First-principles data

crystal	space group	system	method	mean density of states in a window of roughly ±0.2 eV centred on EF [states/eV per atom]
La3ScIn2 (10-10)	No. 164	19.2 Å thin film	PBE	1.215
Li2Pt3B (001)	No. 212	10.1 Å thin film	r2SCAN+rVV10	0.248